DFT results

1. amorphous mixed oxide of indium, gallium and zinc in the atomic proportions 5:1:6, In atom (with a share of the trapped electrons; neighbours O at 2.12, 2.14 and 2.25 Å; nearest metal In at 2.98 Å; 2.99 Å from the defect) at an O vacancy holding one H (charge -1; as H on metal; the missing O was bonded to 1 In, 1 Ga and 1 Zn; nearest metals Ga at 1.8 Å, Zn at 2.1 Å, In at 2.7 Å, In at 3.0 Å and Zn at 3.0 Å): LAK on r2SCAN geometries (remark: such values missed their lab check, which had only other elements; a learned potential made the glass; it may ionize in a larger cell; metals trap two of the electrons, and in HSE06 such forms are almost never as stable as charge +1; includes a lasting rearrangement of the glass) quadrupole coupling C_Q of ¹¹⁵In 244 MHz, field-gradient asymmetry η 0.35
2. unimolecular decomposition of the free SiBr3I cation to Br + SiBr2I⁺: ωB97M-V//ωB97X-D3(BJ) (remark: not checked against measurements) dissociation energy at 0 K 1.44 eV